Calculated properties

Lu2TaNbO8 (space group P2); HSE06 hybrid DFT; length of lattice vector a: 5.058 Å; length of lattice vector b: 5.428 Å; c-axis length: 5.234 Å
AgInSe₂ (space group No. 166); r2SCAN meta-GGA; length of lattice vector a: 3.963 Å; c-axis length: 19.91 Å; vs experiment: a = 3.947, c = 19.884 Å (α-NaFeO2 type, 300 K, high-pressure phase, metastable at 1 bar)
Pd13Cu3 (space group Amm2), Pt substituting for Pd (site 3 of 7), 1 in 26; r2SCAN meta-GGA; length of lattice vector a: 7.699 Å; length of lattice vector b: 7.721 Å; c-axis length: 7.731 Å; avg. dopant–NN distance (12 neighbors): 2.723 Å; volume change per atom: 0.072 %
Hg₃HfS₂Cl₆ (space group No. 14), bromine substituting for chlorine (site 2 of 3), 1 in 24; GGA-PBEsol; length of lattice vector a: 6.894 Å; length of lattice vector b: 7.477 Å; c-axis length: 12.93 Å; average nearest-neighbor distance at the doped site: 2.628 Å; volume change per atom: 0.452 %
Sr₄S₃ (space group No. 166); r2SCAN meta-GGA; length of lattice vector a: 4.265 Å; c-axis length: 42.18 Å; crystal density: 3.349 g/cc; average nearest-neighbor distance ⟨d_NN⟩: 3.012 Å; minimum atomic pair distance r_min: 3.012 Å
Ca₂PdZn₃Al₄ (space group No. 115); r2SCAN meta-GGA; length of lattice vector a: 4.135 Å; c-axis length: 11.13 Å
Sc₆Sn₂Ge (space group No. 157); r2SCAN meta-GGA; length of lattice vector a: 7.734 Å; c-axis length: 3.930 Å
Cu₂GeS₃ (space group No. 8); r2SCAN meta-GGA; length of lattice vector a: 6.469 Å; length of lattice vector b: 11.10 Å; c-axis length: 3.748 Å; crystal density: 4.477 g/cc; average nearest-neighbor distance ⟨d_NN⟩: 2.246 Å; Cu–neighbour distance averaged over the 4 closest atoms: 2.282 Å; vs experiment: Cu2GeS3 (high-temperature, F-43m): density = 4.45 g/cm³
beta-V₂O₅, bromine substituting for oxygen (site 5 of 5), 1 in 20; r2SCAN+D3(BJ); length of lattice vector a: 6.391 Å; length of lattice vector b: 3.744 Å; c-axis length: 7.403 Å; avg. dopant–NN distance (2 neighbors): 2.287 Å; volume change per atom: 12.74 %
TiRh₃ (space group No. 194); r2SCAN meta-GGA; length of lattice vector a: 5.459 Å; c-axis length: 4.334 Å; crystal density: 10.59 g/cc; average nearest-neighbor distance ⟨d_NN⟩: 2.678 Å; minimum atomic pair distance r_min: 2.677 Å; vs experiment: TiRh3 (Pm-3m): density = 10.51 g/cm³
ScAgSnS₄ (space group No. 74), chlorine substituting for sulfur (next to 1 Ag, 1 Sc and 2 Sn), 1 in 16; r2SCAN meta-GGA; length of lattice vector a: 7.587 Å; length of lattice vector b: 7.768 Å; c-axis length: 10.71 Å; avg. dopant–NN distance (4 neighbors): 2.845 Å; volume change per atom: 1.257 %
half-Heusler TiPtGe (space group No. 216), chromium substituting for titanium, 1 in 8; r2SCAN meta-GGA; length of lattice vector a: 5.945 Å; avg. dopant–NN distance (4 neighbors): 2.562 Å; volume change per atom: -0.216 %